hexagonal YRh6Si4 (P-6m2), Fe substitutional on Rh (4-fold site), 1 in 18; OFR2; density of states within about 0.4 eV of the Fermi level: 0.424 states/eV per atom
ZrRuCoAl (Imm2); vdW-DF3-opt1; density of states within about 0.4 eV of the Fermi level: 0.289 states/eV per atom
tetragonal vanadium(II) oxide (P4/nmm), neutral H interstitial, 32-atom cell; HSE06 hybrid DFT (remark: doubtful: the cells may differ in a second way, such as a distortion that only some of them made, so their differences needn't come from the stated change); density of states within about 0.4 eV of the Fermi level: 0.112 states/eV per atom
trigonal In2Au2Sn (P-3m1), Ga substitutional on Au, 1 in 12; r2SCAN meta-GGA; density of states within about 0.4 eV of the Fermi level: 0.398 states/eV per atom
orthorhombic AgAu3Al2 (Amm2); GAM (remark: doubtful: it relaxed to a cell whose proportions differ from the given one's by over 8%); density of states within about 0.4 eV of the Fermi level: 0.256 states/eV per atom
tetragonal BaIr8P4 (I4/m); HSEsol; density of states within about 0.4 eV of the Fermi level: 0.293 states/eV per atom
cubic TiCu3S4 (P-43m), Cl substitutional on S, 1 in 16; r2SCAN meta-GGA; density of states within about 0.4 eV of the Fermi level: 0.626 states/eV per atom
rhombohedral molybdenum diboride, In substitutional on Mo, 12.5% In; r2SCAN meta-GGA; density of states within about 0.4 eV of the Fermi level: 0.224 states/eV per atom
cubic TaCr2 (Fd-3m); DFT (PBEsol); density of states within about 0.4 eV of the Fermi level: 1.053 states/eV per atom
tetragonal TiPd2 (I4/mmm), Sn substitutional on Ti, 1 in 9; optB88-vdW; density of states within about 0.4 eV of the Fermi level: 0.625 states/eV per atom
ThOs2 (Fd-3m); r2SCAN meta-GGA; density of states within about 0.4 eV of the Fermi level: 0.900 states/eV per atom
tetragonal Ba2V2O5 (P4/mmm), Ti substitutional on vanadium, 1 in 8; r2SCAN meta-GGA; density of states within about 0.4 eV of the Fermi level: 0.311 states/eV per atom; spin polarisation near the Fermi level: 82.68 %; largest spin moment on one atom: 1.806 μB
Cu7Al (Fm-3m), neutral Al vacancy, 32-atom cell; DFT (PBEsol); density of states within about 0.4 eV of the Fermi level: 0.306 states/eV per atom
hexagonal BaNi3Zn2 (P6/mmm), Ga substitutional on Zn, 8.33% Ga; OFR2; density of states within about 0.4 eV of the Fermi level: 0.505 states/eV per atom
rhombohedral Sc2BiTe (R-3m), neutral Bi vacancy defect, 28-atom cell; HSE06 hybrid DFT; density of states within about 0.4 eV of the Fermi level: 0.469 states/eV per atom
monoclinic Sc4PtPd2Zn (C2/m); DFT (PBEsol); density of states within about 0.4 eV of the Fermi level: 0.745 states/eV per atom
tetragonal Ir8Pt (I4/mmm), neutral Ir vacancy defect (next to 11 Ir and 1 Pt), 27-atom cell; DFT (PBEsol); density of states within about 0.4 eV of the Fermi level: 1.012 states/eV per atom
tetragonal LaScP (I4/mmm); r2SCAN meta-GGA; density of states within about 0.4 eV of the Fermi level: 1.113 states/eV per atom
rhombohedral Sc2ZnAl3 (R-3m); BEEF-vdW; density of states within about 0.4 eV of the Fermi level: 0.696 states/eV per atom
Sc12In3Sn (P4/mmm); mTASK; density of states within about 0.4 eV of the Fermi level: 1.369 states/eV per atom
Ag7Al (Immm); DFT (PBEsol); density of states within about 0.4 eV of the Fermi level: 0.275 states/eV per atom
orthorhombic CaGa2Al (Pnma), neutral interstitial Ga, 32-atom cell; optPBE-vdW; density of states within about 0.4 eV of the Fermi level: 0.266 states/eV per atom
TiFe6Sn6 (P6/mmm), neutral Fe vacancy, 39-atom cell; r2SCAN+rVV10 (remark: not the ground state); density of states within about 0.4 eV of the Fermi level: 0.474 states/eV per atom; spin polarisation near the Fermi level: -23.96 %; net spin moment of the cell: 43.62 μB; largest spin moment on one atom: 2.795 μB
rhombohedral ZrTiF6 (R-3m), Nb substitutional on Zr, 1 in 4; DFT (PBEsol); density of states within about 0.4 eV of the Fermi level: 0.520 states/eV per atom; spin polarisation near the Fermi level: 8.07 %; net spin moment of the cell: 1.239 μB; largest spin moment on one atom: 1.173 μB